Computed values

With hybrid DFT (HSE06), we obtain for Aurivillius-phase CaBi2Ta2O9 (Cmc21) a computed E_g^SOC of 4.04 eV and a computed E_g^dir (with SOC) of 4.07 eV.
Calculations on Cd1 Ge1 O6 Te1 (P-31c) with r2SCAN shifted to the HSE06 gap yield a refractive index at 589 nm (E ⊥ c) of 1.95 and a refractive index n_c at 589 nm of 1.89.
With DFT (r2SCAN), we obtain for Eu1 O2 S2 Sr1 Zn2 (P3m1) a stiffness matrix element C11 of 121 GPa, a stiffness matrix element C12 of 53.5 GPa, a stiffness matrix element C13 of 50.3 GPa, a stiffness matrix element C33 of 90.2 GPa, a stiffness matrix element C44 of 33.1 GPa and a stiffness matrix element C14 of -0.1 GPa.
Calculations on Al1 Co1 Os1 Ti1 (F-43m) with DFT (r2SCAN) yield a ⟨q_Bader⟩(Ti) of 1.48 e, a ⟨q_Bader⟩(Co) of -0.82 e, a ⟨q_Bader⟩(Os) of -2.69 e and a ⟨q_Bader⟩(Al) of 2.03 e.
Calculations on Rb2BaFeO4 (I-4) with r2SCAN+U yield an average spin moment per Fe atom including induced moments of 4 Bohr magnetons.
Calculations on Ba2 Ga1 Li1 O4 (P21/m) with DFT (r2SCAN) yield an E_hull of 0.0 meV atom⁻¹, a crystal binding energy relative to isolated atoms of 5.04 eV/atom and a density ρ of 5.55 g cm⁻³.
Calculations on Al3 Mg1 Sc12 (P4/mmm) with DFT (r2SCAN) yield a magnesium electric field gradient (V_zz) of -0.34 ×10²¹ V/m², a η_Q(Mg) of 0.00, a Mg quadrupolar coupling constant C_Q (absolute value) of 1.62 MHz and a highest pure quadrupole resonance frequency of magnesium of 0.486 MHz.
Calculations on MoO(AsO4) (P4/n) with hybrid DFT (HSE06) yield a max. abs. magnetic moment per Mo atom (within atomic spheres) of 0.41 Bohr magnetons.
Calculations on CuMnSbO6 (P42nm) with r2SCAN+U yield a Mn quadrupolar coupling constant C_Q (absolute value) of 8.71 MHz, a highest pure quadrupole resonance frequency of manganese of 2.41 MHz, an antimony electric field gradient (V_zz) of -5.76 ×10²¹ V/m², a η_Q(Sb) of 0.18, a Sb quadrupolar coupling constant C_Q (absolute value) of 75.6 MHz and a highest pure quadrupole resonance frequency of antimony of 22.5 MHz.
Calculations on Mg4In5Sn (P4/mmm) with DFT (r2SCAN) yield a number of electrons in occupied 5s states per In atom of 1.4, a centroid of the occupied In 5s PDOS (E_F = 0) of -5.25 eV, a number of electrons in occupied 5p states per In atom of 2.5, a centroid of the occupied In 5p PDOS (E_F = 0) of -3.13 eV, a number of electrons in occupied 5s states per Sn atom of 1.7 and a centroid of the occupied Sn 5s PDOS (E_F = 0) of -6.35 eV.
Calculations on As6 Ni1 Rh1 (C2/m) with hybrid DFT (HSE06) yield a computed electronic band gap of 0.00 eV.
With DFT (r2SCAN), we obtain for ZnGa6Al (C2/m) a number of electrons in occupied 3d states per Zn atom of 9.9, a centroid of the occupied Zn 3d PDOS (E_F = 0) of -7.84 eV, a number of electrons in occupied 4s states per Ga atom of 1.2, a centroid of the occupied Ga 4s PDOS (E_F = 0) of -5.77 eV, a number of electrons in occupied 4p states per Ga atom of 2.0 and a centroid of the occupied Ga 4p PDOS (E_F = 0) of -3.77 eV.